DFT results

DFT-r2SCAN run on MoTa4V (space group P4/mmm), (101) facet, film thickness 12.1 Å finished: work function = 3.76 eV
DFT-r2SCAN run on Al4Au3Ca2Mg (space group C222), Sn on the Al site (Sn(Al)) (site 3 of 3), on 1 of 12 sublattice sites finished: substitution energy = -0.24 eV